We ran r2SCAN on triclinic KZrF5 in P-1, no. 2 and found that its minimum Zr–F interatomic distance is 1.97 angstrom and its minimum K–F interatomic distance is 2.57 angstrom.
When cubic NbCoZn2 in F-43m, no. 216 is calculated with r2SCAN, the minimum Co–Zn interatomic distance is 2.61 angstrom, the minimum Nb–Co interatomic distance is 2.61 angstrom and the minimum Nb–Zn interatomic distance is 2.61 angstrom.
When monoclinic GaUI4 in C2/m, no. 12 is calculated with r2SCAN+rVV10, the minimum U–I interatomic distance is 3.09 angstrom and the minimum Ga–I interatomic distance is 3.24 angstrom.
When YNb2B6 in P6/mmm is calculated with r2SCAN, the shortest B–B bond length is 1.75 angstrom, the minimum Nb–B interatomic distance is 2.51 angstrom and the minimum Y–B interatomic distance is 2.55 angstrom.
We ran r2SCAN+rVV10 on In2SbP in I-42d and found that its minimum In–P interatomic distance is 2.57 angstrom and its minimum In–Sb interatomic distance is 2.81 angstrom.
We ran r2SCAN on monoclinic Mg8CoGa2 in C2/m, no. 12 and found that its minimum Mg–Co interatomic distance is 2.69 angstrom and its minimum Mg–Ga interatomic distance is 2.79 angstrom.
We ran r2SCAN+rVV10 on monoclinic Ba5S4I in C2/m, no. 12 and found that its minimum Ba–S interatomic distance is 3.10 angstrom and its minimum Ba–I interatomic distance is 3.42 angstrom.
When CeNi in Cmcm is calculated with r2SCAN, the shortest Ni–Ni bond length is 2.68 angstrom and the minimum Ce–Ni interatomic distance is 2.82 angstrom.
We ran r2SCAN on monoclinic KZnUN3 in P21/m, no. 11 and found that its minimum Zn–N interatomic distance is 1.96 angstrom, its minimum U–N interatomic distance is 2.14 angstrom and its minimum K–N interatomic distance is 2.72 angstrom.
We ran r2SCAN+rVV10 on triclinic C30H24CoN4O8 in P-1, no. 2 and found that its minimum H–O interatomic distance is 0.99 angstrom, its minimum N–H interatomic distance is 1.03 angstrom, its minimum H–C interatomic distance is 1.08 angstrom, its minimum C–O interatomic distance is 1.25 angstrom, its minimum N–C interatomic distance is 1.34 angstrom and its shortest C–C bond length is 1.36 angstrom.
We ran r2SCAN on orthorhombic CeNiSnH in Pnma, no. 62 and found that its minimum Ni–H interatomic distance is 1.58 angstrom, its minimum Ce–H interatomic distance is 2.32 angstrom and its minimum Ni–Sn interatomic distance is 2.66 angstrom.
We ran r2SCAN+rVV10 on orthorhombic Ca2AgPaS5 in Cmc21, no. 36 and found that its minimum Ag–S interatomic distance is 2.48 angstrom, its minimum Pa–S interatomic distance is 2.59 angstrom and its minimum Ca–S interatomic distance is 2.77 angstrom.
When Ir2Ga in P2/m is calculated with r2SCAN, the minimum Ir–Ga interatomic distance is 2.58 angstrom.
We ran r2SCAN on monoclinic Ti2Nb6Sn in C2/m, no. 12 and found that its shortest Nb–Nb bond length is 2.65 angstrom, its minimum Ti–Nb interatomic distance is 2.81 angstrom and its minimum Ti–Sn interatomic distance is 2.92 angstrom.
We ran r2SCAN on rhombohedral ScNb3(PO4)6 in R3, no. 146 and found that its minimum P–O interatomic distance is 1.49 angstrom, its minimum Nb–O interatomic distance is 1.94 angstrom and its minimum Sc–O interatomic distance is 2.06 angstrom.
We ran r2SCAN+rVV10 on C10H12IN3O6S in P21/m and found that its minimum H–O interatomic distance is 0.98 angstrom, its minimum H–N interatomic distance is 1.01 angstrom, its minimum C–H interatomic distance is 1.08 angstrom, its minimum C–O interatomic distance is 1.27 angstrom, its minimum C–N interatomic distance is 1.32 angstrom and its shortest C–C bond length is 1.37 angstrom.
We ran r2SCAN on monoclinic AuZn13 in C2/m, no. 12 and found that its shortest Zn–Zn bond length is 2.45 angstrom and its minimum Au–Zn interatomic distance is 2.64 angstrom.
We ran r2SCAN on rhombohedral Hf2Mo3Cr in R-3m, no. 166 and found that its shortest Mo–Mo bond length is 2.62 angstrom, its minimum Mo–Cr interatomic distance is 2.65 angstrom and its minimum Hf–Cr interatomic distance is 3.07 angstrom.
When Sc6Al2O in Fm-3m is calculated with r2SCAN, the minimum Sc–O interatomic distance is 2.20 angstrom and the minimum Sc–Al interatomic distance is 3.12 angstrom.
When orthorhombic Ce3Pb3Sn4 in Cmmm, no. 65 is calculated with r2SCAN, the shortest Sn–Sn bond length is 3.02 angstrom, the minimum Ce–Pb interatomic distance is 3.30 angstrom, the minimum Pb–Sn interatomic distance is 3.30 angstrom and the minimum Ce–Sn interatomic distance is 3.33 angstrom.
We ran r2SCAN on MgVPd14 in P4/mmm and found that its shortest Pd–Pd bond length is 2.72 angstrom, its minimum V–Pd interatomic distance is 2.72 angstrom and its minimum Mg–Pd interatomic distance is 2.75 angstrom.
We ran r2SCAN+rVV10 on tetragonal Ag3AlTe4 in I-42m, no. 121 and found that its minimum Al–Te interatomic distance is 2.62 angstrom and its minimum Ag–Te interatomic distance is 2.73 angstrom.
When orthorhombic Gd3MnB7 in Cmcm, no. 63 is calculated with r2SCAN, the shortest B–B bond length is 1.72 angstrom, the minimum Mn–B interatomic distance is 2.26 angstrom and the minimum Gd–B interatomic distance is 2.64 angstrom.
When rhombohedral Sc4Ir2Zn in R-3m, no. 166 is calculated with r2SCAN, the minimum Sc–Ir interatomic distance is 2.71 angstrom and the minimum Sc–Zn interatomic distance is 2.84 angstrom.
When tetragonal CoNiZn2 in I4/mmm, no. 139 is calculated with r2SCAN, the minimum Co–Zn interatomic distance is 2.52 angstrom and the minimum Ni–Zn interatomic distance is 2.52 angstrom.
When orthorhombic MnFe2 in Cmcm, no. 63 is calculated with r2SCAN, the shortest Fe–Fe bond length is 2.52 angstrom and the shortest Mn–Mn bond length is 2.52 angstrom.
We ran r2SCAN on Co4PdSe8 in F-43m and found that its minimum Co–Se interatomic distance is 2.34 angstrom and its minimum Pd–Se interatomic distance is 2.41 angstrom.
When orthorhombic TiTaNbW in Cmm2, no. 35 is calculated with r2SCAN, the minimum Ti–W interatomic distance is 2.72 angstrom, the minimum Ta–W interatomic distance is 2.78 angstrom and the shortest Nb–Nb bond length is 2.80 angstrom.
We ran r2SCAN on tetragonal SmRh4B4 in P42/nmc, no. 137 and found that its shortest B–B bond length is 1.81 angstrom, its minimum Rh–B interatomic distance is 2.20 angstrom and its minimum Sm–Rh interatomic distance is 2.97 angstrom.
We ran r2SCAN on orthorhombic ordered Sr0.5Ca1.5RuO4 in Iba2, no. 45 and found that its minimum Ru–O interatomic distance is 1.93 angstrom, its minimum Ca–O interatomic distance is 2.25 angstrom and its minimum Sr–O interatomic distance is 2.40 angstrom.
We ran r2SCAN on hexagonal TaWCo6 in P-6m2, no. 187 and found that its shortest Co–Co bond length is 2.44 angstrom, its minimum Ta–Co interatomic distance is 2.55 angstrom and its minimum W–Co interatomic distance is 2.55 angstrom.
When monoclinic LiCu(SO4)(OH) in P21/m, no. 11 is calculated with r2SCAN, the minimum H–O interatomic distance is 0.97 angstrom, the minimum S–O interatomic distance is 1.45 angstrom, the minimum Li–O interatomic distance is 1.88 angstrom and the minimum Cu–O interatomic distance is 1.90 angstrom.